Simulation summary

PBEsol gives Ag3As2Ca3P (P-62c) a mixing enthalpy with respect to P-62m CaAgP and P-62m CaAgAs of 1.196 meV/atom.
PBE gives Ca3Ag3AsP2 (P-62c) (remark: doubtful: it includes the strain energy of another functional's geometry) a mixing enthalpy with respect to P-62m CaAgP and P-62m CaAgAs of 4.856 meV/atom.